Within r2SCAN, KCuCl2 [I4/mcm] is found to have a calculated bandgap energy of 2.7 eV.
Within HSE06, InSn2I5 (indium tin iodide) [I4/mcm] is found to have a calculated bandgap energy of 1.9 eV.
YCuAsI [P-3m1] was studied in HSE06, where its calculated bandgap energy equals 1.6 eV.
Measurements on CrO3 (Ama2) find an optical gap of 2.0 eV. CrO3 [Ama2] was studied in GW (G0W0@r²SCAN), where its calculated bandgap energy equals 4.2 eV.